Y diffusion via vacancies in Ni2Al3 [P-3m1] (substitutional on the Ni site, paired with a Ni vacancy, chemical potentials limited by the elemental phases or spontaneous vacancy formation, competing compounds neglected) was studied in RPBE on r2SCAN geometries (remark: the same calculation in r2SCAN missed its lab check; diffusion in real samples may be far faster), where its diffusion activation energy at the equilibrium vacancy concentration under Ni-rich conditions equals 3.34 eV and its diffusion activation energy at the equilibrium vacancy concentration under Al-rich conditions equals 1.86 eV. Within r²SCAN, C on N's site next to interstitial H in wurtzite AlN [P63mc] (charge +4, C1 symmetry, local vibrational mode: the 4th highest of 4, mainly a stretch of N-C) (remark: the structure may be metastable in r2SCAN; may lie within the host's longitudinal optical band) is found to have a kinetic energy distribution (KED) fraction for the C atom in the defect of 0.48, a fractional contribution to the kinetic energy of the mode from one nitrogen atom located 1.50 Å from the defect carbon of 0.34, a fractional contribution to the kinetic energy of the mode from one aluminum atom located 1.90 Å from the defect carbon of 0.04 and an angle of the mode eigenvector to the crystallographic c axis at the defect's carbon atom of 17 degrees.